DFT results

RPBE//rev-vdW-DF2 predicts that cyclo[C(CH<sub>3</sub>)CH<sub>2</sub>CH<sub>2</sub>CHCH](ads) → MeCpH(ads) + H(ads) on rhodium(100) (MeCpH: 1-methylcyclopentadiene) has a barrier height from the adsorbed reactant to the transition state of 0.34 eV.

RPBE//rev-vdW-DF2 gives the reaction Ir(hfac)(CO)<sub>2</sub>* → Ir(CF<sub>3</sub>C(O)CC(CF<sub>3</sub>)O)(CO)<sub>2</sub>* + H* on Ir(111) precovered with 11.2 Al per nm² (1.61 nm² cell, hfac: hexafluoroacetylacetonate) (remark: the surface itself rearranges; it may split as it lands; the layer rearranges into a higher form than its reference, and a lower one may exist; the search may have missed a lower arrangement of the layer; only an estimate, as no saddle converged; further bonds break past the saddle) a barrier height from the adsorbed reactant to the transition state of 2.66 eV.

optB88-vdW//rev-vdW-DF2 predicts that the reaction RuCp2* → Ru(Cp)* + (Cp)* on Al-terminated RuAl(100) precovered with 2.5 (Cp) per nm² (lateral cell area: 1.61 nm²) (remark: the same calculation in rev-vdW-DF2 missed its lab check on clean surfaces' barriers; only an estimate, as no saddle converged) has a barrier height from the adsorbed reactant to the transition state of 2.75 eV and an apparent activation energy relative to the gas-phase reactant of 1.92 eV.

RPBE//rev-vdW-DF2 gives Al(CH<sub>3</sub>)<sub>3</sub>* dissociation into Al(CH<sub>3</sub>)<sub>2</sub>* and CH<sub>3</sub>* on Cl-precovered Mo(321) (7.2 Cl/nm²) (lateral cell area: 1.11 nm²) (remark: an adsorbed state may be short-lived; the layer rearranges into a higher form than its reference, and a lower one may exist; the reactant is unbound in this method, so this means little) a barrier height from the adsorbed reactant to the transition state of 0.05 eV.

RPBE//rev-vdW-DF2 predicts that the reaction Ru(C6H6)(tmm)* → Ru(tmm)* + C6H6* on Ru(0001) precovered with 10.1 O per nm² (1.59 nm² cell, tmm: trimethylenemethane) (remark: the path may rise further; only an estimate, as no saddle converged; the reactant is unbound in this method, so this means little) has a barrier height from the adsorbed reactant to the transition state of 0.46 eV.

optB88-vdW//rev-vdW-DF2 predicts that the reaction Al(CH3)2ClI* → Al(CH3)2I* + Cl* on Al-terminated D023-ZrAl3(110) (remark: the same calculation in rev-vdW-DF2 missed its lab check) has a barrier height from the adsorbed reactant to the transition state of 0.60 eV.

optB88-vdW//rev-vdW-DF2 gives the reaction CH2CCH* → CH2C* + CH* on Mo/Si-terminated tetragonal MoSi2(110) (remark: the same calculation in rev-vdW-DF2 missed its lab check) a barrier height from the adsorbed reactant to the transition state of 1.37 eV.

rev-vdW-DF2 predicts that cyclo[C(CH<sub>3</sub>)(SiH)CHCHCHCH](ads) → MeCp(ads) + SiH(ads) on HfSi(210) with Si termination (b < c < a setting) (remark: this method missed its lab check) has a barrier height from the adsorbed reactant to the transition state of 0.55 eV.